Simulation summary

According to vdW-DF, α-Ga2O3 (R-3c) (+2.4% biaxial strain in the (0001) plane, other dimensions held) has a computed smallest direct gap of 2.611 eV. Experiment gives unstrained Ga2O3 (corundum, R-3c) a smallest direct gap of 5.32 eV.